DFT results

gas-phase MoBr4 + SiF2 → Mo(SiBrF2)Br3 insertion intermediate, spin multiplicity 3, containing both old and new bonds
functional: ωB97M-V//ωB97X-D3(BJ)
remark: not checked against measurements
enthalpy relative to the separated reactants at 298 K: -58.9 kJ mol⁻¹

gas-phase WH(O)Cl3···AlH3 adduct formed prior to ligand exchange to WH2(O)Cl2 and AlH2Cl, singlet spin state
functional: r2SCAN-D4//ωB97X-D3(BJ)
remark: not checked against measurements
enthalpy relative to the separated reactants at 298 K: -116.9 kJ mol⁻¹

reactant-side complex in the gas-phase protolytic ligand exchange TaBr5 + HN(CH3)2 → Ta(N(CH3)2)Br4 + HBr, singlet spin state
functional: PW6B95-D3(BJ)//ωB97X-D3(BJ)
remark: not checked against measurements
enthalpy relative to the separated reactants at 298 K: -121.9 kJ mol⁻¹

gas-phase InF3···SiCl(CH3)3 adduct formed prior to ligand exchange to InClF2 and SiF(CH3)3, singlet spin state
functional: PW6B95-D3(BJ)//ωB97X-D3(BJ)
remark: not checked against measurements
enthalpy relative to the separated reactants at 298 K: -81.9 kJ mol⁻¹